Relaxed structures from a DFT study of Hf on Si's site near the interface of pseudomorphic Si0.75Ge0.25 on Si(001)

They can include metastable forms and reference structures, such as a clean host or a free molecule. Learned potentials proposed many of the starting structures, and made any amorphous part.

A periodic cell (Ge30HfSi209, charge -1, net moment 1 μB), relaxed in r2SCAN:
240
Lattice="12.174 0 0 0 12.174 0 0 0 32.9198" pbc="T T T"
Si 7.915 0.599 0.685
Si 11.564 1.855 0.69
Si 3.039 3.033 0.709
Si 6.68 4.287 0.688
Ge 10.344 5.475 0.71
Si 1.83 6.685 0.707
Si 5.47 7.925 0.705
Ge 9.122 9.135 0.711
Ge 0.63 10.309 0.688
Si 4.27 11.565 0.711
Ge 0.014 0.026 2.082
Si 3.662 1.216 2.075
Ge 7.31 2.444 2.078
Si 10.971 3.635 2.099
Si 2.408 4.851 2.058
Si 6.105 6.108 2.053
Si 9.748 7.307 2.113
Si 1.23 8.48 2.104
Si 4.855 9.738 2.081
Si 8.473 10.978 2.082
Ge 4.249 5.497 3.436
Si 7.91 6.711 3.432
Si 1.867 0.609 3.457
Si 5.47 1.799 3.455
Si 9.165 3.034 3.466
Si 0.605 4.275 3.454
Si 11.579 7.891 3.465
Si 3.04 9.134 3.46
Si 6.668 10.355 3.451
Ge 10.308 11.568 3.487
Si 6.089 0.003 4.829
Ge 8.531 4.878 4.844
Si 0.004 6.077 4.847
Si 3.611 7.319 4.836
Si 7.289 8.519 4.779
Si 10.969 9.705 4.813
Si 2.466 10.973 4.814
Si 9.725 1.248 4.876
Ge 1.217 2.432 4.855
Ge 4.871 3.626 4.871
Si 7.893 0.648 6.202
Si 11.543 1.82 6.25
Si 10.381 5.466 6.238
Si 1.821 6.682 6.217
Ge 5.479 7.887 6.198
Ge 9.127 9.087 6.184
Ge 0.616 10.358 6.202
Si 4.261 11.615 6.188
Si 3.032 3.047 6.275
Si 6.708 4.254 6.255
Si 12.167 0.012 7.617
Si 3.656 1.221 7.608
Si 7.307 2.438 7.607
Si 10.971 3.645 7.611
Si 2.428 4.876 7.613
Si 6.08 6.055 7.616
Si 9.708 7.255 7.593
Si 1.206 8.498 7.572
Ge 4.88 9.789 7.59
Ge 8.544 10.99 7.591
Si 1.824 0.605 8.957
Si 5.478 1.855 8.967
Si 9.146 3.02 8.964
Si 0.612 4.265 8.987
Si 4.261 5.446 8.974
Si 7.905 6.652 8.963
Ge 11.533 7.927 8.97
Ge 3.005 9.141 8.99
Si 6.717 10.379 8.972
Si 10.376 11.575 9.014
Si 1.236 2.419 10.312
Si 8.514 4.828 10.312
Si -0.001 6.093 10.343
Ge 7.326 8.535 10.335
Ge 6.115 0.031 10.368
Si 9.732 1.212 10.358
Si 4.866 3.646 10.362
Ge 3.662 7.266 10.394
Si 10.952 9.761 10.402
Si 2.379 10.982 10.365
Ge 11.587 1.8 11.739
Si 3.025 3.012 11.697
Si 6.726 4.235 11.697
Ge 10.32 5.508 11.729
Si 1.773 6.694 11.74
Si 5.521 7.901 11.748
Si 7.95 0.626 11.78
Si 9.138 9.159 11.772
Si 0.609 10.344 11.764
Ge 4.221 11.576 11.76
Si 2.275 4.799 12.995
Si 6.262 6.106 13.021
Si 3.597 1.241 13.141
Si 7.309 2.447 13.12
Si 9.729 7.346 13.143
Si 1.252 8.53 13.121
Si 8.531 10.969 13.148
Ge 10.916 3.65 13.18
Ge 4.89 9.707 13.18
Si 0.006 12.138 13.157
Si 1.813 0.599 14.517
Ge 5.476 1.791 14.516
Si 9.065 3.059 14.541
Si 0.602 4.259 14.52
Hf 4.251 5.474 14.518
Si 7.952 6.705 14.532
Ge 11.575 7.963 14.509
Si 6.741 10.341 14.549
Si 10.352 11.557 14.516
Si 3.016 9.15 14.552
Ge 9.715 1.218 15.913
Ge 1.224 2.435 15.921
Si 8.513 4.878 15.914
Ge 0.018 6.087 15.931
Si 7.316 8.513 15.906
Si 10.946 9.777 15.927
Si 2.419 10.976 15.898
Si 6.092 12.126 15.923
Si 3.611 7.457 16.046
Si 4.92 3.525 16.065
Si 7.88 0.594 17.311
Si 11.556 1.83 17.319
Si 6.734 4.255 17.333
Si 10.327 5.467 17.298
Si 5.506 7.953 17.318
Si 9.13 9.13 17.283
Si 0.606 10.361 17.282
Si 4.25 11.556 17.278
Si 3.053 3.019 17.355
Si 1.828 6.724 17.358
Si 12.171 -0.001 18.662
Si 3.644 1.185 18.684
Si 7.33 2.429 18.685
Si 10.952 3.655 18.669
Si 2.443 4.872 18.677
Si 6.087 6.096 18.658
Si 9.735 7.306 18.651
Si 1.19 8.545 18.683
Si 4.882 9.762 18.679
Si 8.514 10.948 18.66
Si 1.818 0.592 20.037
Si 5.481 1.826 20.022
Si 9.146 3.033 20.044
Si 0.609 4.265 20.023
Si 4.268 5.484 20.027
Si 7.912 6.702 20.018
Si 11.545 7.922 20.031
Si 3.042 9.137 20.02
Si 6.699 10.364 20.039
Si 10.343 11.561 20.018
Si 6.095 0.013 21.395
Si 9.75 1.208 21.395
Si 1.217 2.434 21.381
Si 4.872 3.653 21.381
Si 8.523 4.873 21.38
Si 12.17 6.091 21.381
Si 3.65 7.31 21.38
Si 7.301 8.525 21.384
Si 10.942 9.742 21.392
Si 2.43 10.949 21.395
Si 11.573 1.822 22.749
Si 3.044 3.046 22.738
Si 6.698 4.263 22.74
Si 10.347 5.48 22.741
Si 1.824 6.698 22.739
Si 5.475 7.916 22.741
Si 0.602 10.342 22.748
Si 4.262 11.569 22.744
Si 7.92 0.613 22.753
Si 9.121 9.134 22.751
Si 3.652 1.221 24.1
Si 7.308 2.44 24.104
Si 10.957 3.652 24.1
Si 2.433 4.871 24.096
Si 6.086 6.088 24.098
Si 9.738 7.304 24.102
Si 1.213 8.518 24.104
Si 4.87 9.742 24.101
Si 8.519 10.959 24.111
Si 0.003 12.171 24.107
Si 1.829 0.611 25.462
Si 5.479 1.828 25.457
Si 9.133 3.045 25.462
Si 0.609 4.263 25.458
Si 4.26 5.479 25.455
Si 7.912 6.695 25.459
Si 11.563 7.911 25.462
Si 3.043 9.133 25.457
Si 6.692 10.349 25.464
Si 10.349 11.567 25.464
Si 6.083 0.002 26.819
Si 9.739 1.22 26.823
Si 1.218 2.438 26.819
Si 4.869 3.653 26.815
Si 8.52 4.868 26.82
Si 12.172 6.086 26.821
Si 3.651 7.305 26.812
Si 7.305 8.521 26.818
Si 10.957 9.739 26.821
Si 2.437 10.959 26.818
Si 7.91 0.609 28.177
Si 11.567 1.831 28.18
Si 3.046 3.046 28.176
Si 6.692 4.258 28.177
Si 10.345 5.475 28.178
Si 1.828 6.699 28.174
Si 5.478 7.91 28.171
Si 9.13 9.132 28.178
Si 0.612 10.35 28.175
Si 4.259 11.567 28.18
Si 0.005 0.002 29.533
Si 3.652 1.222 29.538
Si 7.298 2.432 29.537
Si 10.956 3.653 29.543
Si 2.437 4.874 29.532
Si 6.079 6.084 29.532
Si 9.734 7.301 29.531
Si 1.222 8.525 29.534
Si 4.873 9.735 29.528
Si 8.521 10.959 29.537
Si 1.828 0.611 30.897
Si 5.474 1.827 30.904
Si 9.124 3.039 30.895
Si 0.616 4.266 30.894
Si 4.257 5.48 30.901
Si 7.903 6.696 30.886
Si 11.565 7.909 30.881
Si 3.054 9.126 30.892
Si 6.692 10.349 30.891
Si 10.352 11.574 30.888
Si 8.495 4.866 32.239
Si 0.02 6.098 32.246
Si 7.276 8.515 32.243
Si 10.954 9.736 32.221
Si 2.473 10.961 32.24
Si 9.742 1.219 32.26
Si 1.22 2.439 32.255
Si 4.857 3.654 32.264
Si 3.65 7.304 32.267
Si 6.087 12.17 32.258

A periodic cell (Ge30HfSi209), relaxed in r2SCAN:
240
Lattice="12.174 0 0 0 12.174 0 0 0 32.9198" pbc="T T T"
Si 7.912 0.604 0.684
Si 11.562 1.859 0.689
Si 3.036 3.038 0.708
Si 6.678 4.291 0.687
Ge 10.343 5.481 0.71
Si 1.829 6.69 0.708
Si 5.467 7.931 0.705
Ge 9.119 9.14 0.712
Ge 0.626 10.315 0.689
Si 4.266 11.571 0.711
Ge 0.01 0.033 2.084
Si 3.657 1.223 2.076
Ge 7.307 2.45 2.077
Si 10.969 3.643 2.099
Si 2.407 4.857 2.059
Si 6.103 6.114 2.052
Si 9.748 7.315 2.115
Si 1.229 8.489 2.105
Si 4.851 9.747 2.082
Si 8.469 10.985 2.083
Ge 4.245 5.509 3.436
Si 7.906 6.722 3.432
Si 1.86 0.623 3.461
Si 5.465 1.812 3.455
Si 9.16 3.046 3.464
Si 0.602 4.287 3.456
Si 11.577 7.906 3.469
Si 3.035 9.15 3.465
Si 6.661 10.369 3.453
Ge 10.301 11.582 3.49
Si 6.083 0.02 4.833
Ge 8.527 4.89 4.845
Si 0.002 6.091 4.85
Si 3.607 7.333 4.838
Si 7.282 8.534 4.777
Si 10.967 9.723 4.818
Si 2.46 10.992 4.822
Si 9.717 1.265 4.879
Ge 1.209 2.447 4.863
Ge 4.866 3.64 4.872
Si 7.883 0.676 6.208
Si 10.376 5.482 6.238
Si 1.816 6.703 6.222
Ge 5.472 7.905 6.2
Ge 9.118 9.107 6.18
Ge 0.609 10.385 6.213
Si 4.255 11.641 6.197
Si 11.531 1.84 6.258
Si 3.027 3.067 6.278
Si 6.702 4.272 6.256
Si 12.162 0.044 7.634
Si 3.652 1.25 7.623
Si 7.293 2.465 7.622
Si 10.953 3.665 7.622
Si 2.422 4.895 7.616
Si 6.074 6.073 7.617
Si 9.699 7.274 7.584
Si 1.2 8.523 7.576
Ge 4.877 9.811 7.59
Ge 8.544 11.016 7.584
Si 1.822 0.644 8.978
Si 5.466 1.89 8.995
Si 9.126 3.05 8.986
Si 0.602 4.287 8.986
Si 4.253 5.471 8.979
Si 7.898 6.678 8.961
Ge 11.516 7.954 8.96
Ge 3 9.175 8.993
Si 6.717 10.412 8.961
Si 10.364 11.599 9.021
Si 1.225 2.462 10.34
Si 8.496 4.868 10.336
Si 12.151 6.116 10.323
Ge 7.339 8.574 10.317
Ge 6.11 0.054 10.373
Si 9.716 1.235 10.37
Si 4.848 3.691 10.401
Ge 3.659 7.295 10.391
Si 10.95 9.784 10.403
Si 2.377 11.015 10.377
Ge 11.575 1.807 11.748
Si 6.7 4.318 11.75
Ge 10.319 5.524 11.735
Si 1.742 6.747 11.702
Si 5.519 7.984 11.712
Si 7.93 0.658 11.796
Si 2.99 3.091 11.756
Si 9.139 9.183 11.776
Si 0.607 10.359 11.766
Ge 4.219 11.62 11.771
Si 2.158 4.911 13.038
Si 7.275 2.489 13.142
Si 6.294 6.273 13.052
Si 9.759 7.37 13.142
Si 1.271 8.551 13.119
Si 3.582 1.28 13.163
Ge 10.885 3.644 13.178
Ge 4.879 9.745 13.184
Si 8.526 10.993 13.155
Si 0.003 12.142 13.16
Hf 4.463 4.862 14.101
Si 1.828 0.532 14.525
Si 0.55 4.215 14.545
Ge 11.608 7.949 14.509
Si 10.355 11.551 14.521
Ge 5.437 1.873 14.574
Si 9.049 3.059 14.552
Si 8.006 6.745 14.552
Si 3.078 8.993 14.557
Si 6.735 10.37 14.553
Si 3.755 7.014 15.725
Ge 9.715 1.21 15.917
Ge 1.232 2.381 15.922
Si 8.518 4.884 15.92
Ge 0.027 6.062 15.941
Si 7.316 8.53 15.917
Si 10.958 9.759 15.922
Si 2.455 10.867 15.879
Si 6.077 12.159 15.938
Si 4.893 3.604 16.244
Si 1.945 6.649 17.236
Si 5.457 7.832 17.197
Si 7.887 0.581 17.317
Si 11.56 1.802 17.322
Si 10.336 5.451 17.305
Si 9.142 9.116 17.281
Si 0.628 10.322 17.27
Si 4.247 11.513 17.273
Si 3.016 2.957 17.412
Si 6.79 4.244 17.39
Si 9.746 7.289 18.65
Si 1.258 8.469 18.601
Si 4.876 9.664 18.598
Si 3.643 1.123 18.703
Si 7.352 2.396 18.711
Si 10.961 3.632 18.67
Si 2.44 4.85 18.677
Si 6.104 6.09 18.662
Si 8.521 10.924 18.656
Si 0.01 12.135 18.653
Si 1.815 0.552 20.049
Si 5.485 1.792 20.023
Si 0.613 4.243 20.028
Si 4.279 5.453 20.018
Si 7.926 6.686 20.023
Si 11.598 7.881 19.982
Si 3.055 9.098 19.989
Si 6.686 10.299 19.99
Si 10.355 11.532 20.011
Si 9.167 3.005 20.059
Si 9.768 1.175 21.397
Si 1.224 2.407 21.378
Si 4.879 3.625 21.377
Si 8.531 4.85 21.379
Si 0.004 6.07 21.377
Si 3.66 7.282 21.368
Si 7.311 8.503 21.381
Si 10.974 9.701 21.358
Si 2.439 10.902 21.384
Si 6.095 12.131 21.365
Si 7.921 0.573 22.73
Si 3.05 3.022 22.734
Si 6.704 4.237 22.735
Si 10.354 5.462 22.738
Si 1.833 6.677 22.732
Si 5.482 7.891 22.733
Si 9.145 9.108 22.728
Si 0.612 10.31 22.74
Si 4.267 11.537 22.731
Si 11.584 1.798 22.751
Si 3.659 1.194 24.089
Si 7.313 2.407 24.087
Si 10.963 3.633 24.096
Si 2.439 4.85 24.091
Si 6.091 6.065 24.093
Si 9.744 7.286 24.097
Si 1.22 8.494 24.102
Si 4.877 9.717 24.095
Si 8.535 10.932 24.096
Si 0.015 12.144 24.101
Si 5.484 1.806 25.448
Si 1.837 0.591 25.456
Si 9.134 3.023 25.451
Si 0.614 4.247 25.454
Si 4.264 5.461 25.451
Si 7.916 6.678 25.453
Si 11.566 7.894 25.46
Si 3.048 9.115 25.453
Si 6.704 10.327 25.452
Si 10.357 11.549 25.457
Si 9.745 1.204 26.816
Si 1.223 2.422 26.812
Si 4.874 3.635 26.807
Si 8.522 4.85 26.811
Si 0.001 6.07 26.819
Si 3.655 7.289 26.809
Si 7.31 8.505 26.813
Si 10.962 9.724 26.817
Si 2.443 10.942 26.815
Si 6.092 12.157 26.81
Si 7.913 0.598 28.171
Si 11.571 1.82 28.175
Si 3.049 3.035 28.17
Si 6.694 4.247 28.171
Si 10.345 5.462 28.173
Si 1.829 6.689 28.171
Si 5.481 7.9 28.167
Si 9.133 9.121 28.174
Si 0.615 10.34 28.172
Si 4.266 11.556 28.174
Si 3.655 1.212 29.533
Si 7.301 2.423 29.533
Si 10.958 3.645 29.54
Si 2.439 4.865 29.529
Si 6.081 6.075 29.529
Si 9.735 7.292 29.528
Si 1.224 8.517 29.531
Si 4.875 9.726 29.525
Si 8.523 10.951 29.534
Si 0.007 12.168 29.53
Si 1.829 0.608 30.893
Si 5.475 1.824 30.901
Si 9.124 3.036 30.892
Si 0.617 4.263 30.891
Si 4.256 5.477 30.898
Si 7.902 6.693 30.884
Si 11.564 7.906 30.878
Si 3.054 9.123 30.89
Si 6.692 10.346 30.889
Si 10.352 11.57 30.886
Si 8.495 4.865 32.237
Si 0.02 6.098 32.245
Si 7.275 8.514 32.242
Si 10.953 9.734 32.221
Si 2.471 10.961 32.239
Si 9.742 1.217 32.258
Si 1.22 2.437 32.253
Si 4.857 3.653 32.262
Si 3.65 7.303 32.266
Si 6.086 12.169 32.257

A periodic cell (Ge30HfSi209), relaxed in r2SCAN:
240
Lattice="12.174 0 0 0 12.174 0 0 0 32.9198" pbc="T T T"
Si 7.924 0.603 0.692
Si 11.572 1.858 0.694
Si 3.047 3.035 0.712
Si 6.69 4.291 0.695
Ge 10.354 5.482 0.717
Si 1.839 6.687 0.711
Si 5.48 7.927 0.711
Ge 9.131 9.139 0.718
Ge 0.638 10.312 0.693
Si 4.281 11.565 0.717
Ge 0.028 0.031 2.087
Si 3.677 1.219 2.078
Ge 7.327 2.45 2.086
Si 10.987 3.642 2.103
Si 2.424 4.856 2.063
Si 6.122 6.113 2.061
Si 9.768 7.317 2.123
Si 1.246 8.485 2.109
Si 4.873 9.741 2.091
Si 8.488 10.984 2.09
Ge 4.266 5.501 3.441
Si 7.931 6.717 3.442
Si 1.884 0.612 3.461
Si 5.486 1.804 3.46
Si 9.184 3.042 3.473
Si 0.622 4.28 3.458
Si 11.6 7.904 3.479
Si 3.056 9.138 3.467
Si 6.69 10.356 3.464
Ge 10.325 11.576 3.495
Si 6.109 0.011 4.835
Si 3.635 7.324 4.843
Si 7.323 8.524 4.798
Si 10.998 9.723 4.83
Si 2.484 10.979 4.821
Si 9.752 1.261 4.884
Ge 1.243 2.439 4.859
Ge 4.893 3.633 4.877
Ge 8.56 4.887 4.856
Si 0.03 6.085 4.854
Si 7.916 0.661 6.201
Si 1.846 6.688 6.226
Ge 5.505 7.892 6.205
Ge 9.168 9.088 6.208
Ge 0.642 10.382 6.228
Si 4.279 11.622 6.192
Si 11.576 1.83 6.258
Si 3.054 3.057 6.282
Si 6.733 4.261 6.259
Si 10.415 5.471 6.252
Si 3.679 1.229 7.613
Si 7.334 2.447 7.611
Si 11.02 3.654 7.624
Si 2.459 4.886 7.627
Si 6.111 6.062 7.622
Si 9.768 7.256 7.626
Si 1.229 8.508 7.578
Ge 4.904 9.798 7.59
Ge 8.58 11.009 7.587
Si 0.037 0.047 7.653
Si 1.868 0.661 9.011
Si 5.5 1.861 8.965
Si 9.189 3.017 8.953
Si 0.654 4.277 9.02
Si 4.293 5.457 8.986
Si 7.942 6.657 8.965
Ge 11.603 7.909 9.025
Ge 3.024 9.158 8.986
Si 6.747 10.401 8.956
Si 10.407 11.585 9.019
Si 8.579 4.826 10.296
Ge 7.361 8.561 10.31
Ge 6.139 0.04 10.367
Si 9.772 1.223 10.366
Si 1.316 2.49 10.403
Si 4.888 3.643 10.367
Si 0.102 6.082 10.429
Ge 3.667 7.284 10.39
Si 10.977 9.768 10.405
Si 2.396 10.994 10.367
Si 6.786 4.197 11.642
Ge 10.366 5.504 11.735
Si 5.533 7.957 11.689
Si 7.98 0.627 11.775
Ge 11.626 1.82 11.751
Si 3.099 3.14 11.83
Si 9.154 9.165 11.764
Si 0.622 10.357 11.764
Ge 4.237 11.589 11.751
Si 1.898 6.646 11.866
Si 6.205 6.083 12.847
Si 3.622 1.252 13.134
Si 7.366 2.454 13.117
Si 9.702 7.332 13.124
Si 1.237 8.531 13.11
Si 8.54 10.966 13.146
Ge 11.036 3.685 13.201
Ge 4.885 9.716 13.17
Si 0.022 12.149 13.162
Si 2.732 4.968 13.338
Si 1.823 0.628 14.519
Ge 5.526 1.732 14.489
Si 9.136 3.073 14.529
Si 0.764 4.321 14.518
Si 7.878 6.671 14.473
Ge 11.549 7.952 14.504
Si 2.978 9.21 14.528
Si 6.741 10.321 14.537
Si 10.358 11.558 14.513
Hf 4.881 5.685 14.966
Ge 9.71 1.213 15.909
Ge 1.199 2.451 15.922
Si 8.469 4.863 15.888
Ge 12.156 6.072 15.925
Si 7.275 8.478 15.882
Si 10.922 9.767 15.919
Si 2.396 11.006 15.901
Si 6.095 12.09 15.922
Si 4.816 3.39 16.024
Si 3.429 7.485 16.004
Si 7.87 0.58 17.3
Si 11.538 1.827 17.315
Si 6.654 4.222 17.276
Si 10.282 5.463 17.284
Si 5.418 7.922 17.259
Si 9.096 9.109 17.266
Si 0.581 10.358 17.277
Si 4.233 11.554 17.272
Si 2.999 2.98 17.388
Si 1.746 6.717 17.392
Si 6.039 6.076 18.62
Si 9.709 7.299 18.643
Si 8.49 10.931 18.649
Si 3.62 1.16 18.706
Si 7.285 2.416 18.658
Si 10.917 3.651 18.656
Si 2.416 4.863 18.679
Si 1.152 8.553 18.7
Si 4.839 9.738 18.65
Si 12.149 12.167 18.66
Si 1.789 0.573 20.047
Si 5.457 1.816 20.024
Si 9.104 3.03 20.022
Si 0.575 4.257 20.019
Si 4.241 5.474 20.023
Si 7.874 6.691 19.99
Si 11.509 7.919 20.038
Si 3.014 9.128 20.021
Si 6.666 10.34 20.015
Si 10.318 11.549 20.011
Si 9.717 1.203 21.377
Si 1.191 2.427 21.377
Si 4.851 3.646 21.38
Si 8.49 4.868 21.364
Si 12.146 6.086 21.379
Si 3.629 7.302 21.378
Si 7.273 8.511 21.37
Si 10.914 9.739 21.396
Si 2.41 10.937 21.404
Si 6.072 12.167 21.383
Si 7.896 0.599 22.743
Si 11.543 1.816 22.738
Si 3.02 3.04 22.734
Si 6.677 4.257 22.738
Si 10.319 5.474 22.731
Si 1.803 6.691 22.736
Si 5.455 7.908 22.738
Si 9.092 9.124 22.745
Si 4.244 11.563 22.744
Si 0.579 10.331 22.751
Si 3.636 1.218 24.097
Si 7.291 2.431 24.097
Si 10.935 3.648 24.093
Si 2.417 4.866 24.095
Si 6.07 6.083 24.098
Si 9.719 7.298 24.098
Si 1.197 8.51 24.106
Si 4.855 9.736 24.1
Si 8.499 10.951 24.108
Si 12.157 12.168 24.102
Si 1.812 0.608 25.458
Si 5.464 1.824 25.455
Si 9.116 3.038 25.458
Si 0.591 4.258 25.453
Si 4.245 5.475 25.455
Si 7.898 6.689 25.459
Si 11.546 7.904 25.462
Si 3.029 9.128 25.456
Si 6.677 10.344 25.465
Si 10.333 11.56 25.462
Si 6.074 0 26.82
Si 9.73 1.215 26.821
Si 1.207 2.437 26.816
Si 4.86 3.651 26.815
Si 8.51 4.864 26.819
Si 12.161 6.081 26.82
Si 3.643 7.303 26.813
Si 7.297 8.518 26.819
Si 10.948 9.735 26.82
Si 2.427 10.958 26.816
Si 7.902 0.607 28.178
Si 11.56 1.827 28.18
Si 3.038 3.044 28.175
Si 6.685 4.256 28.178
Si 10.337 5.471 28.178
Si 1.82 6.696 28.174
Si 5.471 7.908 28.172
Si 9.124 9.13 28.179
Si 0.605 10.347 28.175
Si 4.251 11.566 28.18
Si 0.004 0.001 29.534
Si 3.65 1.223 29.54
Si 7.298 2.432 29.541
Si 10.954 3.652 29.545
Si 2.436 4.874 29.534
Si 6.078 6.084 29.535
Si 9.733 7.3 29.533
Si 1.221 8.525 29.535
Si 4.872 9.736 29.529
Si 8.52 10.959 29.538
Si 1.829 0.61 30.899
Si 5.475 1.828 30.907
Si 9.125 3.04 30.899
Si 0.617 4.266 30.896
Si 4.257 5.481 30.903
Si 7.904 6.697 30.89
Si 11.566 7.909 30.883
Si 3.055 9.126 30.894
Si 6.693 10.349 30.894
Si 10.353 11.574 30.891
Si 8.503 4.87 32.244
Si 0.027 6.101 32.249
Si 7.283 8.518 32.248
Si 10.961 9.738 32.225
Si 2.481 10.962 32.245
Si 6.094 -0.001 32.262
Si 9.749 1.22 32.264
Si 1.227 2.44 32.258
Si 4.865 3.657 32.268
Si 3.658 7.307 32.271
